hexagonal Mg2 Rh1 Si1 (P63/mmc), (10-10) face, 10.8 Å film | MACE-MPA-0 (machine-learned potential) | E_surf: 1.3 J/m^2
tetragonal Mo3 Ta1 W1 (I4mm), Nb at the W position, 1 in 5 | r2SCAN | cell parameter a: 3.181 Å | lattice parameter c: 15.98 Å | ⟨dNN⟩ (dopant site, 8-fold coordination): 2.762 Å | ΔV/V (per-atom volumes): 0.444 %
trigonal C1 Cr1 Mo1 (P3m1), neutral Cr-site vacancy, 27-atom cell, from the pure elements | PET-OMat-S (machine-learned potential) | formation enthalpy: 2.6 eV
SbAlO3 (R3m) | SevenNet-l3i5+D3(BJ) (machine-learned potential) | elastic constant C44: 36.95 GPa | Poisson's ratio (Hill): 0.283 | vL (polycrystal): 5.429 km s⁻¹ | vt (polycrystal): 2.988 km s⁻¹ | θD^el: 440.3 K
monoclinic Cd1 Hg1 Se1 Te3 Zn2 (Cm) | HSE06 | heat of formation: -0.5 eV atom⁻¹
Hf3Zr3Co4Si6 (Amm2), Ru substituting for Co (site 2 of 2), 1 in 12 | r²SCAN+rVV10 (remark: doubtful: it includes the strain energy of another functional's geometry) | substitutional energy: -0.2 eV
KLiCdO2 (C2/m) | vdW-DF-C09 | heat of formation: -1.6 eV atom⁻¹
rhombohedral As1 In4 P3 (R3m), (11-20) face, 8.4 Å film | HSE12 | E_vac − E_CBM: 3.6 eV
trigonal Br6 Cs2 Mn1 Sr1 (P-3m1), neutral Br-site vacancy, 30-atom cell, from the pure elements | PBEsol | formation enthalpy: 3.4 eV
Al1 Gd1 Pd1, (10-10) slab, about 12 Å thick, with Lu for the outermost Gd | r2SCAN | work function φ: 3.3 eV
HgAsP (R3m), (11-20) surface, 7.0 Å film | MACE-MPA-0 (machine-learned potential) | E_surf: 0.3 J/m^2
tetragonal Cu5 Pd2 Rh1 (I4/mmm), (1 0 0) face, 7.6 Å film | r2SCAN | work function φ: 4.9 eV
orthorhombic N1 Ti4 (Cmmm), O at the N position, 1 in 6 | PBEsol | DOS near EF (about ±0.4 eV): 0.862 states/eV per atom
rhombohedral Bi1 In1 Se2 (R3m), (11-20) face, 4.2 Å film | HLE17 | ionization energy: 5.8 eV
rhombohedral Al3 Mo2 V2 (R-3m), (0001) face, 6.1 Å film | PBEsol | work function φ: 4.3 eV
trigonal Hf1 Ir9 Nb2 (P-3m1) | PBEsol | mean atomic volume: 15 Å3/atom
Ca1 Cd2 Cu9, (100) slab, about 8 Å thick, with Ag for the outermost Cd | HSE06 | DOS near EF (about ±0.2 eV): 0.283 states/eV per atom
orthorhombic Ag1 Au5 (Amm2), neutral Ag-site vacancy, 36-atom cell | r2SCAN | DOS near EF (about ±0.4 eV): 0.293 states/eV per atom
trigonal Al1 Au1 Hf1 Ni1 (P-3m1), Ta at the Hf position, 1 in 8 | MACE-MPA-0 (machine-learned potential) | substitutional energy: 1.1 eV
tetragonal Al2 Ge1 S1 (I-42d), (1 1 0) face, 3.9 Å film | HSE06 (remark: doubtful: it includes the strain energy of another functional's geometry) | E_surf: 0.5 J/m^2
orthorhombic In2 S3 (Pbam) | LDA | electron effective mass: 0.16 mₑ
3R-CuAlO2, Rh at the Al position, 1 in 7 | AM05 (remark: doubtful: it includes the strain energy of another functional's geometry) | substitutional energy: 5.6 eV
MoSiGe (P3212) | MACE-MPA-0 (machine-learned potential) | Voigt–Reuss–Hill shear modulus: 125.5 GPa | E_VRH: 313.4 GPa | highest Γ-point phonon frequency of the simulation cell: 321.8 cm-1 | E_mix (ref. MoSi2 and MoGe2, both P6222): 31.07 meV per atom | Poisson's ratio (Hill): 0.249 | vL (polycrystal): 7.045 km s⁻¹
monoclinic Ag1 Co1 Cu1 (C2/m) | HSE06 (remark: doubtful: the cells may be in different spin or electronic states, so their differences needn't come from the stated change) | net spin moment: 0.7 μB per atom
monoclinic As5 Ga1 In7 Sb3 (Pm), neutral As-on-Sb antisite (site 2 of 3), 32-atom cell, from the pure elements | SOGGA (remark: doubtful: it includes the strain energy of another functional's geometry) | formation enthalpy: -0.2 eV
orthorhombic As1 Ge1 P1 Zn1 (I212121) | PET-OMAD-S (machine-learned potential) | heat of formation: -0.2 eV atom⁻¹
cubic Au1 Sb1 (Fm-3m), (1 1 0) face, 10.0 Å film | HSE12s | DOS near EF (about ±0.2 eV): 0.576 states/eV per atom
tetragonal Mo2 Nb1 O10 V1 (P4mm), neutral H interstitial, 28-atom cell | r2SCAN | max. displacement of host atoms: 0.468 Å
hexagonal Ag6 Sb1 Sn1 (P-6m2) | MACE-MPA-0 (machine-learned potential) | heat of formation: 0.0 eV atom⁻¹
tetragonal Fe2 Ge1 (I4/mmm), (1 1 0) face, 10.8 Å film | PBEsol | work function φ: 4.7 eV
Sc3RhZn8 (Cm) | vdW-DF3-opt2 | DOS near EF (about ±0.4 eV): 0.535 states/eV per atom
tetragonal Ge3 Si2 (I-4m2), Sn at the Si position (site 1 of 2), 1 in 20 | HSE06 | theoretical largest gap near EF: 0.971 eV | theoretical occupied-unoccupied gap: 0.971 eV [observed: Si0.4Ge0.6 (alloy, amorphous): optical gap = 1.53 eV (film, hydrogenated (about 10 at.% H), E04 gap (absorption 10^4 cm-1), photothermal deflection spectroscopy)]